Simulation summary

Q: What does DFT (r2SCAN) give for Ni₂P (nickel phosphide) (Fm-3m)?
A: The formation energy is -0.5 eV per atom.
When Ni2P (P-62m) is measured, the formation enthalpy is -44 kcal/mol (298 K).